With r2SCAN, we obtain for Li$_2$ErSbS$_4$ (space group P2/m, monoclinic) an effective electron mass in the b direction of 0.22 m₀, a conduction-band effective mass along c of 0.46 m₀ and a conduction-band effective mass along the bc-plane normal of 13 m₀.
With r2SCAN, we obtain for Pd$_2$GeO$_6$ (space group Pnnm, orthorhombic) an effective electron mass in the b direction of 0.58 m₀, a conduction-band effective mass along c of 0.89 m₀ and a conduction-band effective mass along a of 4.6 m₀.
Calculations on CsTbSe$_4$ (space group P4/nbm, tetragonal) with r2SCAN+rVV10 yield an electron mass m* in the basal (ab) plane of 0.35 m₀ and a conduction-band effective mass along c of 2.6 m₀.
Calculations on monoclinic Cu$_2$SiS$_3$ with r2SCAN yield an effective electron mass at 3° to the c direction of 0.34 m₀, an effective electron mass in the b direction of 1.3 m₀ and an electron eff. mass (3° off the (100) normal) of 3.0 m₀.
Calculations on Sr2CrWO6 (space group I4/mmm) with r2SCAN+U yield an electron mass m* in the basal (ab) plane of 2.3 m₀ and a conduction-band effective mass along c of 1.8 m₀.
Calculations on CeHg$_3$Se$_2$F$_6$ (space group C2/m, monoclinic) with r2SCAN+rVV10 yield a conduction-band effective mass along c of 7.5 m₀.
With r2SCAN, we obtain for ZnSn(SO$_4$)$_3$ (space group R3c, rhombohedral) an electron mass m* in the basal (ab) plane of 0.53 m₀ and a conduction-band effective mass along c of 0.57 m₀.
With r2SCAN+rVV10, we obtain for K2CeCu2Se4 (space group C2/m) an effective electron mass in the b direction of 8.7 m₀.
With r2SCAN+rVV10, we obtain for C$_{14}$H$_{15}$IO$_4$S (space group P$\bar{1}$, triclinic) a m$_e$* at 22° from [1$\bar{1}$1] of 4.5 m₀, a m$_e$* at 19° from [11$\bar{1}$] of 5.0 m₀ and a m$_e$* at 21° from [1$\bar{1}$$\bar{1}$] of 7.7 m₀.
Calculations on Na3LiNp2Se6 (space group C2/m) with r2SCAN+rVV10 yield a conduction-band effective mass along a of 49 m₀.
Calculations on LiCrO$_3$F (space group C2/m, monoclinic) with r2SCAN yield a m$_e$* at 14° from [101] of 3.5 m₀, an effective electron mass in the b direction of 3.6 m₀ and a m$_e$* at 16° from [10$\bar{1}$] of 4.5 m₀.
Calculations on NaSr2BiO (space group P4/mmm) with r2SCAN+rVV10 yield an electron mass m* in the basal (ab) plane of 0.29 m₀ and a conduction-band effective mass along c of 0.13 m₀.
Calculations on brannerite-type magnesium metavanadate with r2SCAN yield an effective electron mass in the b direction of 1.8 m₀, an electron eff. mass (6° off the (100) normal) of 5.0 m₀ and an effective electron mass at 6° to the c direction of 17 m₀.
Calculations on Cs2RbPaS4 (space group P2/m) with r2SCAN+rVV10 yield an effective electron mass in the b direction of 2.7 m₀ and a m$_e$* along [101] of 12 m₀.
Calculations on Rb2CdZnCl6 (space group R-3) with r2SCAN+rVV10 yield an electron mass m* in the basal (ab) plane of 0.31 m₀ and a conduction-band effective mass along c of 0.29 m₀.
Calculations on dilithium iron tetrachloride (Li$_2$FeCl$_4$) (space group Cmmm, orthorhombic) with r2SCAN+U yield a conduction-band effective mass along c of 6.9 m₀.
With r2SCAN, we obtain for Zr2TiO6 (space group P42/mnm) an electron mass m* in the basal (ab) plane of 4.4 m₀ and a conduction-band effective mass along c of 1.9 m₀.
With r2SCAN+U, we obtain for SrMn3O6 (space group Cc) a m$_e$* at 2° from [101] of 1.6 m₀, a m$_e$* at 24° from [10$\bar{1}$] of 4.4 m₀ and an effective electron mass in the b direction of 13 m₀.
Calculations on Li$_2$YbGeOS$_3$ (space group Cm, monoclinic) with r2SCAN yield an electron eff. mass (7° off the (100) normal) of 0.55 m₀, an effective electron mass in the b direction of 0.66 m₀ and an effective electron mass at 7° to the c direction of 2.0 m₀.
With r2SCAN+rVV10, we obtain for CsNaB$_2$Br$_8$ (space group P$\bar{3}$, trigonal) an electron mass m* in the basal (ab) plane of 1.2 m₀ and a conduction-band effective mass along c of 1.4 m₀.
With r2SCAN+rVV10, we obtain for C13H20O4 (space group C2) a conduction-band effective mass along a of 8.7 m₀ and an effective electron mass in the b direction of 15 m₀.
Calculations on Cu$_2$Mn$_2$O$_7$ (space group Fdd2, orthorhombic) with r2SCAN+U yield a conduction-band effective mass along c of 1.3 m₀, an effective electron mass in the b direction of 1.8 m₀ and a conduction-band effective mass along a of 9.3 m₀.
With r2SCAN, we obtain for FrKH$_4$ (space group P1, triclinic) an electron effective mass at 7° from the a axis of 0.64 m₀, a conduction-band effective mass at 18° to the b direction of 1.5 m₀ and a m$_e$* (17° from c*) of 2.9 m₀.
With r2SCAN+U, we obtain for MgMoF$_6$ (space group R$\bar{3}$, rhombohedral) a conduction-band effective mass along c of 20 m₀.
Calculations on CsRb$_2$ZrCl$_8$ (space group P2/m, monoclinic) with r2SCAN+rVV10 yield a conduction-band effective mass along a of 0.14 m₀.
Calculations on K$_5$AgO$_2$S (space group P4/mmm, tetragonal) with r2SCAN+rVV10 yield an electron mass m* in the basal (ab) plane of 1.0 m₀ and a conduction-band effective mass along c of 2.5 m₀.
Calculations on barium magnesium tetrafluoride (BaMgF$_4$) (space group Cmcm, orthorhombic) with r2SCAN yield an effective electron mass in the b direction of 0.48 m₀, a conduction-band effective mass along a of 0.54 m₀ and a conduction-band effective mass along c of 0.55 m₀.
Calculations on KV(SO$_4$)$_2$ (space group R$\bar{3}$, rhombohedral) with r2SCAN+U yield an electron mass m* in the basal (ab) plane of 7.4 m₀.
Calculations on Rb2PbSnCl6 (space group P21/c) with r2SCAN+rVV10 yield a conduction-band effective mass along a of 0.33 m₀, an effective electron mass in the b direction of 0.40 m₀ and an effective electron mass along c* of 2.1 m₀.
With r2SCAN, we obtain for RbLiNd2Mo4O16 (space group C2/c) an effective electron mass in the b direction of 8.0 m₀ and an electron effective mass at 3° from the a axis of 16 m₀.
With r2SCAN, we obtain for BaPdNp$_2$S$_4$ (space group Cmcm, orthorhombic) an effective electron mass in the b direction of 0.58 m₀, a conduction-band effective mass along a of 0.74 m₀ and a conduction-band effective mass along c of 3.9 m₀.
With r2SCAN, we obtain for Na$_2$YPuO$_4$ (space group P2/m, monoclinic) an effective electron mass in the b direction of 6.9 m₀ and a conduction-band effective mass along c of 8.7 m₀.